Simulation summary

lanthanum gallium oxide (LaGaO$_3$) in Imma by vdW-DF-cx => ΔE (vs. R$\bar{3}$c phase) -0.43 meV/atom
yttrium orthoscandate (YScO$_3$) in I4/mcm by MACE-MPA-0 (machine-learned potential) => ΔE (vs. R$\bar{3}$c phase) 101.9 meV/atom
yttrium monoaluminate (YAlO$_3$) in R$\bar{3}$c, starting from the R3c structure by MACE-MPA-0 (machine-learned potential) => ΔE (vs. R$\bar{3}$c phase) 0.00 meV/atom
ilmenite-type sodium bismuthate(V) by GGA-PBEsol => ΔE (vs. R$\bar{3}$c phase) -61.43 meV/atom
TiYO$_3$ in P6$_3$/mmc by vdW-DF2 (remark: doubtful: it includes the strain energy of another functional's geometry) => ΔE (vs. R$\bar{3}$c phase) -69.59 meV/atom
ilmenite-type LiNbO3 in R-3 by RPBE (remark: doubtful: it includes the strain energy of another functional's geometry) => ΔE (vs. R$\bar{3}$c phase) -29.43 meV/atom